When unstrained GeBi2Te4 (R-3m) is measured, the band gap is 0.2 eV (0 K). r²SCAN+rVV10 gives GeBi2Te4 (space group R-3m) (-1.5% uniaxial strain along [1-100]) a computed lowest direct band-gap energy E_dir of 0.851 eV.
HSE06 hybrid DFT predicts that CaIn2TiO6 (space group R3, no. 146) (under 6 GPa) has a computed lowest direct band-gap energy E_dir of 4.588 eV.